We ran PET-OMat-S (machine-learned potential) on rhombohedral InNbS<sub>4</sub> (R-3m) and found that its lowest optical-branch frequency at the BZ center (negative for an imaginary mode) is -33.99 cm^-1.